Calculations on the transition state of the gas-phase protolysis TiCl4 + (CH3)2NNH2 → Ti(CH3N(CH3)NH)Cl3 + HCl (singlet path) with ωB97X-D3(BJ) yield a length of the developing hydrogen–chlorine bond of 1.52 angstrom and a Mayer bond order of the forming H-Cl bond of 0.60.
Calculations on a 5-layer stack of BN in Ab Bc Cb Bc Ca stacking (stacking listed bottom to top, anions in uppercase) with optB86b-vdW (remark: not checked against measurements) yield a theoretical E_gap of 4.10 eV.
With harmonic transition-state theory on optB88-vdW//rev-vdW-DF2, we obtain for the reaction Cu(hfac)(cod)* + H* → Cu(cod)* + Hhfac* on Al-terminated θ-CuAl2(001) (Hhfac: hexafluoroacetylacetone (enol), cod: 1,5-cyclooctadiene, hfac: hexafluoroacetylacetonate) (remark: the same calculation in rev-vdW-DF2 missed its lab check on barriers; a bond is so stretched that an adsorbate may be little more than its pieces; the barrier may be far too high, as the path may not begin at the reactant's lowest pose; only an estimate, as no saddle converged) a common logarithm of the rate constant of the forward reaction in s⁻¹ per site, at 200 °C and unit coverages of 2.7, a common logarithm of the rate constant of the forward reaction in s⁻¹ per site, at 300 °C and unit coverages of 4.4 and a common logarithm of the rate constant of the forward reaction in s⁻¹ per site, at 400 °C and unit coverages of 5.6.
Calculations on H on the As site in cubic AsB (F-43m, No. 216) with DD-RSH-CAM yield a ZPL for capture of a valence-band hole (initial charge state -1) of 1.10 eV, a relaxation energy for hole capture in charge state -1 of 0.11 eV, a ⟨ħω⟩ (h⁺ capture, initial q = -1) of 63 meV, a Huang–Rhys factor (lower bound) for hole capture in the -1 charge state of 1.8, a classical barrier for nonradiative hole capture in charge state -1 of 2.15 eV and a luminescence band maximum for radiative capture of a hole by the defect with charge -1 of 0.99 eV.
Calculations on the reaction TiBr4(g) + 7/2 [AlH(CH3)2]2(g) → TiAl2(s) + 4 Al(CH3)2Br(g) + AlH2(CH3)(g) + 5 CH4(g) with ωB97M-V with measured sublimation enthalpies and rev-vdW-DF2's formation energy of the solid (remark: this method missed its lab check) yield a ΔH(298 K) of reaction of -2.31 eV.
With transition-state theory with Eckart tunneling on ωB97M-V//ωB97X-D3(BJ), we obtain for the gas-phase silylation SiBr4 + SiH4 → SiH3SiBr3 + HBr (remark: not checked against measurements) a log10 of the reaction efficiency k/k_coll at 100 °C in the high-pressure limit of -39.0, a log10 of the reaction efficiency k/k_coll at 200 °C in the high-pressure limit of -31.4, a log10 of the reaction efficiency k/k_coll at 300 °C in the high-pressure limit of -26.5 and a log10 of the reaction efficiency k/k_coll at 400 °C in the high-pressure limit of -22.9.
With r²SCAN+rVV10, we obtain for the band of the O-H stretch of weakly hydrogen-bonded OH bonded to Si (2 modes per cell) at the reacting site after the step O-H* + Si(nPr)(OMe)3 → O-Si(nPr)(OMe)2* + MeOH on (101) surface of α-cristobalite SiO2 with 4.9 Q³ silanols/nm² (slab model with a cell area of 1.6 nm²) (remark: the product may have lower forms) an average length of the stretching bonds of 0.967 angstrom, a longitudinal Cartesian force constant between the bonded atoms of 47.9 eV/Å² and a HB length (H...O) of 2.39 angstrom.
With PBEsol ΔSCF on HSE06 geometries, we obtain for a Ga atom (bonded to 3 N at 1.98 to 2.01 Å; 0.0 Å from the defect's centre; 0.6 Å into the GaN from the interface at the Ga face (0001) of GaN) at a Ga dangling bond (backed by three N) (charge 0; spin moment 1 μB; 0.6 Å into the GaN from the interface at the Ga face (0001) of GaN) in a stack of SiO2 on the polar faces of GaN (remark: atoms' shifts narrowly missed their lab check; one small model of the interface; the mean of any spin-split line) a Ga 2p core-level shift relative to the mean binding energy inside defect-free GaN of -0.29 eV.